When LiMoO₂ [P1̄] is calculated with AMSET without the carriers' screening of phonons (r2SCAN's bands fitted to HSE06's, with spin-orbit coupling), the ratio of the best axis's peak power factor with electrons at 900 K by AMSET to the worst axis's at that doping is 99.2, the peak power factor with electrons at 900 K by AMSET along the best axis is 30.0 μW/(cm K²), the conductivity with 10¹⁹ electrons per cm³ at 900 K by AMSET is 4 S/cm and the mobility with 10¹⁹ electrons per cm³ at 900 K by AMSET is 2 cm²/(V s).
When Sc₃InO₆ [R3] (temperature: 900, carriers: electrons, doping: 19) is calculated with r²SCAN, the ratio of the best axis's peak power factor with electrons at 900 K by AMSET to the worst axis's at that doping is 1.1, the peak figure of merit with electrons at 900 K for an assumed lattice is 0.22, the electrons' deformation potential is 4.2 eV, the electronic permittivity, as AMSET was given it is 4.4, the static permittivity, as AMSET was given it is 17.0 and the polar phonon's effective energy is 82 meV.